compound & symmetry & method & theoretical density [g/cm^3] & mean NN distance [Å] & a-axis lattice constant [Å] & b [Å] & c [Å] & conventional-cell β [degrees] \\
\hline
monoclinic Co$_2$FeNi$_6$ & C2/m, monoclinic & r2SCAN & 9.058 & 2.448 & 7.902 & 3.488 & 7.436 & 109.8 \\